Computed values

rev-vdW-DF2 gives an ordered monolayer of the thiol C6H5F9S (R-SH → RS* + H*, R = 1H,1H,2H,2H-perfluorohexyl, H* on a surface anion) on clean rutile TiO2(110) slab (1-molecule cell, 2.61 molecules/nm²) (remark: not checked against measurements; sensitive to the slab's thickness) a ΔE_rxn per molecule (vs uncoated surface + gas, negative if favourable) of -1.27 eV and a ΔE_rxn per unit area (vs uncoated surface + gas, negative if exothermic) of -3.3 eV/nm².
harmonic transition-state theory on RPBE//rev-vdW-DF2 predicts that the dissociation of adsorbed CHCHNH2 into adsorbed CHCHNH and H on the Co/Si-terminated CoSi2(110) surface has a log₁₀ of the forward rate constant kf (s⁻¹) at 200 °C of 6.2, a log₁₀ of the forward rate constant kf (s⁻¹) at 300 °C of 7.5, a log₁₀ of the forward rate constant kf (s⁻¹) at 400 °C of 8.4 and a log10 of the reverse rate constant in s⁻¹ at 300 °C, per site at unit coverages of 3.0.
ωB97X-D3(BJ) predicts that the first-order saddle point on the gas-phase addition pathway from WO2Cl2 + HCOOH to WO(HCOO)(OH)Cl2 (singlet pathway, elementary step 2 of 2) has a H-O internuclear distance for the bond broken in going from reactants to products of 1.86 Å, a Mayer bond order of the H–O bond broken in the reaction of 0.07, a r_W–O (bond formed during the reaction) of 2.00 Å, a MBO(W–O) for the bond formed during the reaction of 0.80, a r_H–O (bond formed during the reaction) of 0.98 Å and a MBO(H–O) for the bond formed during the reaction of 0.88.
r²SCAN gives C on N's site next to a vacancy of Al in wurtzite AlN in P63mc (net spin 0 μB at charge -2 and 1 μB at charge -3, in a metastable form at charge -2) (remark: the pair isn't bound at some charges; such energies were too low in their lab check) a vertical emission energy for radiative capture of an electron by the defect in charge state -2 of 1.80 eV, a Franck-Condon photoionization energy for electron release from charge -3 of 2.87 eV, a vertical PL energy, valence band hole captured by the defect at q = -3 of 2.03 eV and a vertical photoionisation energy for hole release from charge state -2 of 3.11 eV.
r2SCAN-D4/SMD//B3LYP-D4 with no outer waters predicts that the reaction [Ti(H2O)6]³⁺ + C4H4O6²⁻ ⇌ [Ti(C4H4O6)(H2O)4]⁺ + 2 H2O in aqueous solution (ligand, in any protonation state: L-tartrate) (remark: the same calculation in ωB97M-V/SMD missed its lab check; the method's mean absolute error on like measurements is 10.1 log units) has a log10 of the stability constant at 25 °C of 21.9.
r²SCAN predicts that an O atom (bonded to 1 In and 2 Ga; 3.82 Å from the defect) at an O vacancy (charge +2; the missing O was bonded to 2 In, 1 Ga and 1 Zn; nearest metals In at 2.0 Å, Zn at 2.0 Å, In at 2.4 Å, Ga at 2.6 Å and Ga at 3.6 Å) in amorphous In-Ga-Zn oxide (In:Ga:Zn = 2:3:1) (remark: such values missed their lab check; a learned potential made the glass) has a NQCC C_Q for ¹⁷O of 5.07 MHz and an EFG asymmetry parameter η of 0.28.
r2SCAN molecular dynamics gives the recoil ejection of H2O from the surface of α-quartz SiO2(0001) with 9.7 geminal silanols per nm² after addition of 4.2 HCl per nm² (single trajectory, recoil energy 7.016 eV, whole H2O group kicked along the outward surface normal, 1 O–Si bond to the surface, group's O atom 3.30 Å below the topmost atom, 1.44 nm² cell, 0 K) (remark: may be off, as the trajectory didn't conserve energy well) a magnetic moment enclosed by the atom-centred spheres of the H2O at a simulation time of 197.91 fs of 0.00 Bohr magnetons, a magnetic moment enclosed by the atom-centred spheres of the H2O at a simulation time of 220.92 fs of 0.00 Bohr magnetons and a magnetic moment enclosed by the atom-centred spheres of the H2O at a simulation time of 241.45 fs of 0.00 Bohr magnetons.
optB88-vdW//rev-vdW-DF2 gives the reaction CH3CCH* → CH2CCH* + H* on Al-terminated Ni2Al3(10-11) (remark: not checked against measurements) a ΔEr (each adsorbed species calculated separately) of -0.10 eV.
HSE06 ΔSCF on r2SCAN geometries gives an O atom (neighbours In at 2.04 Å (which has 6 O), In at 2.07 Å (5 O), In at 2.18 Å (6 O)) in amorphous In-Ga-Zn oxide (In:Ga:Zn = 4:1:1) (defect-free, quenched sample 6) (remark: not checked against measurements; a learned potential made the glass) a ΔEB(O 1s) with respect to the pristine-film O average of -0.31 eV.
RPBE-D3//r2SCAN+rVV10 predicts that HBr-adsorbed slab of hydroxylated tetragonal SrTiO3(001), SrO-ended, with 3.3/nm² OH bridging pairs of Sr and 3.3/nm² lattice OH (associative (non-dissociative) adsorption at 0.83 nm⁻²) (remark: not checked against measurements; the real surface's reconstruction is left out; the surface is metastable, as it has a lower form; at best metastable, as a reacted form is lower in r2SCAN+rVV10) has an adsorption energy, negative when adsorption is favourable of -0.29 eV.
HSE06 on r2SCAN geometries gives an O atom (bonded to 3 In and 1 Zn; 2.75 Å from the defect) at interstitial H (charge -1; as H on metal; nearest metals Zn at 1.9 Å, Ga at 2.0 Å, In at 2.1 Å, In at 3.1 Å and In at 3.1 Å) in a-In–Ga–Zn–O with cation ratio In:Ga:Zn = 10:1:1 (remark: such values missed their lab check; a learned potential made the glass; usually not the lowest form at this charge) a NQCC C_Q for ¹⁷O of 4.03 MHz.
harmonic transition-state theory on rev-vdW-DF2 gives the reaction Ti(N(CH3)2)2* → Ti(CH3NCH2)(N(CH3)2)* + H* on Si/Ti-terminated Ti5Si3(0001) (remark: this method missed its lab check on barriers; the program warned about an electronic state) a log₁₀ of the forward rate constant kf (s⁻¹) at 200 °C of 13.0, a log₁₀ of the forward rate constant kf (s⁻¹) at 300 °C of 13.1, a log₁₀ of the forward rate constant kf (s⁻¹) at 400 °C of 13.1 and a log10 of the reverse rate constant in s⁻¹ at 300 °C, per site at unit coverages of -2.3.
r2SCAN+rVV10 predicts that the ligand transfer F* + AlCl(CH3)2 → Cl* + AlF(CH3)2, which hands Cl to a top Al atom (originally bonded to 4 F and 2 O) on non-crystalline AlOF (lateral cell area of 1.39 nm²) (remark: not checked against measurements; one site of one small amorphous model; the starting site has a lower form) has an energy of the lowest-energy bound state located relative to the separated reactants of -2.19 eV and a reaction energy from the most strongly bound state found to the separated products of 2.43 eV.
RPBE//r2SCAN+rVV10 predicts that the reaction Hf* + 4 F* + 2 iPrOH(g) → Hf vacancy + HfF2(OiPr)2(g) + 2 HF(g) at a top Hf atom (originally bonded to 6 F; already out on the surface, 6.3 Å from its lattice site) on HfO2(-111) (monoclinic, fluorinated surface, 18.3 F/nm²) (surface: rebuilt, cell area: 1.31 nm²) (remark: r2SCAN+rVV10 missed its lab check on which materials etch; the surface has many rebuilt forms, and lower ones may exist; the surface is metastable, as it has a lower form) has an overall reaction energy per atom removed of 1.84 eV.
LAK on r2SCAN geometries gives an O atom (bonded to 4 In; 3.36 Å from the defect) at interstitial H (charge +1; as a hydroxyl; nearest metals Ga at 2.4 Å, In at 2.6 Å, Ga at 2.7 Å, In at 2.7 Å and Ga at 2.8 Å) in amorphous In-Ga oxide (In:Ga = 2:1) (remark: such values missed their lab check; a learned potential made the glass) a NQCC C_Q for ¹⁷O of 1.64 MHz.
HSE gives chromium at the silicon position in sinoite (Si2N2O) (charge 0, spin 1, about C1 symmetry, nucleus: Cr with 1 O at 1.73 Å and 3 N at 1.82 to 1.84 Å, part of the defect and with the most spin) (remark: transition-metal guests' couplings missed their lab check; the orbital term is left out, and may be large) a smallest-magnitude principal value of the ⁵³Cr hyperfine tensor of 10.3 MHz, a ⁵³Cr principal hyperfine coupling constant (intermediate in magnitude) of 18.5 MHz, a largest-magnitude principal HFCC Aii(⁵³Cr) of 34.2 MHz and a core-electron part of the ⁵³Cr isotropic HFCC of 52.4 MHz.